First-principles data

SrRuFeGe2(100) slab (space group I-4m2), 8.2 Å film by r2SCAN => mean NN distance 2.534 Å, film thickness t from the outermost nuclear positions 7.021 Å, closest atom–atom distance 2.317 Å
InBr3 (space group C2/m), two-dimensional crystal, 1 layer by BEEF-vdW => EA 4.91 eV
TaNb2WP4 (space group Pmm2), neutral vacant P site (next to 2 Nb and 4 W), 32-atom cell, from the pure elements by r2SCAN => E_form 3.78 eV
RhCo3(311) slab (space group Pm-3m), 6.5 Å film by BLYP => density of states N(E) averaged over approximately EF ± 0.2 eV 1.313 states/eV per atom, spin polarization near the Fermi level -57.65 %, highest spin moment of any atom 1.881 μ_B
MgHfZrPd (space group P4mm), (110) surface, 11.5 Å film by r2SCAN => density of states N(E) averaged over approximately EF ± 0.2 eV 0.753 states/eV per atom
CrRh3(0001) slab (space group P63/mmc), 6.3 Å film by mBEEF (remark: doubtful: it includes the strain energy of another functional's geometry) => surface energy 2.04 J m-2
Mg2PdGa3(10-10) slab (space group P63/mmc), 4.5 Å film by r2SCAN (remark: doubtful) => density of states N(E) averaged over approximately EF ± 0.2 eV 0.452 states/eV per atom
PtAs (space group P-3m1), Cu substituting for Pt, 1 in 18 by LDA => density of states N(E) averaged over approximately EF ± 0.4 eV 0.397 states/eV per atom
InSbTe2S (space group Cm) by PBEsol+D3(BJ) (remark: doubtful: it includes the strain energy of another functional's geometry) => formation energy from the elements -0.23 eV atom⁻¹
AlGaSi2O6 (space group P31m) by M06-2X => computed energy gap 7.43 eV
chalcopyrite AgAlS2, Sb atom occupying a S lattice site, 1 in 16 by vdW-DF-C09 => total spin magnetic moment of the cell 1 μ_B, highest spin moment of any atom 0.464 μ_B
PbHfO3(11-20) slab (space group R-3), 8.5 Å film by HSE12s => EA 2.42 eV
MnPtCu2 (space group I4/mmm) by HSEsol => density of states N(E) averaged over approximately EF ± 0.4 eV 0.261 states/eV per atom, spin polarization near the Fermi level -22.97 %, highest spin moment of any atom 4.303 μ_B
LaYSeS(11-20) slab (space group R3m), 4.0 Å film by r2SCAN => mean NN distance 2.684 Å, film thickness t from the outermost nuclear positions 2.795 Å, closest atom–atom distance 2.602 Å
Ti5Si3O (space group P63/mcm), neutral vacant Si site, 36-atom cell by HISS => density of states N(E) averaged over approximately EF ± 0.4 eV 0.395 states/eV per atom
IrPtNi2Al4(100) slab (space group I4mm), 4.1 Å film by HSE06 (remark: doubtful: it includes the strain energy of another functional's geometry) => surface energy 1.86 J m-2
Ta2WVS8 (space group Pmm2), Cl atom occupying a S lattice site (next to 1 Ta and 2 V), 1 in 16 by HSE06+D3(BJ) => total spin magnetic moment of the cell 3.003 μ_B, highest spin moment of any atom 1.446 μ_B
In4P3Sb (space group R3m), neutral vacant Sb site, 32-atom cell by HSE06 (remark: doubtful) => total spin magnetic moment of the cell 0.500 μ_B, highest spin moment of any atom 0.048 μ_B
TaSn3S6Se2 (space group Pm), two-dimensional crystal, 2 layers by r²SCAN-L => density of states N(E) averaged over approximately EF ± 0.2 eV 0.152 states/eV per atom
CoSeBr (space group C2/m), two-dimensional crystal, 1 layer by HISS => computed lowest direct bandgap 2.737 eV, harmonic mean of the directional hole effective masses 0.636 m_0
Cd3ZnS2Se2 (space group Amm2), neutral vacant Cd site (next to 4 S and 2 Se), 32-atom cell by HSE06 (remark: doubtful: the moment doesn't fit the electron count, so bands are partly filled on this k-mesh) => computed largest Eg near the Fermi energy 0.374 eV, computed HOMO-LUMO gap 0.000 eV, total spin magnetic moment of the cell 1.749 μ_B, highest spin moment of any atom 0.308 μ_B
W4TeS7 (space group Pm) by HSE06+D3(BJ) => density of states N(E) averaged over approximately EF ± 0.4 eV 0.146 states/eV per atom, mixing energy relative to WTe2 and WS2 in the Pmn21 structure -11.02 meV atom⁻¹
TiPt2CuAl2 (space group P2/m) by PBEsol => computed energy gap 0.00 eV
tetragonal GeP (space group I4mm), neutral Ge antisite on the P site, 32-atom cell, Ge-rich by r2SCAN => E_form 0.68 eV
YSc2N3 (space group P21/m), neutral Y vacancy, 24-atom cell by PBEsol => computed largest Eg near the Fermi energy 0.544 eV, computed HOMO-LUMO gap 0.000 eV
Nb8Au(100) slab (space group I4/mmm), 19.3 Å film by PET-MAD-S 1.6 (machine-learned potential) => surface energy 2.85 J m-2
CsK2CdF5(010) slab (space group Immm), 9.6 Å film by HSE06 => computed energy gap 5.08 eV
Pt3Sn2 (space group Cmcm) by HSE06 => density of states N(E) averaged over approximately EF ± 0.4 eV 0.316 states/eV per atom
AgAuS2 (space group P21/c), Se atom occupying a S lattice site (3-fold site), 12.5% Se by SG4 => computed largest Eg near the Fermi energy 0.380 eV, computed HOMO-LUMO gap 0.380 eV
MgCoNi2N (space group P4/mmm) by HSE06 => highest spin moment of any atom 1.707 μ_B
CsRbCd2Sb2 (space group P4mm), Si substituting for Sb (site 1 of 2), 1 in 8 by PBEsol => substitutional energy 1.54 eV
Ca2ZrPbO6 (space group R3) by HSE06 => mean atomic volume 13.6 Å3/atom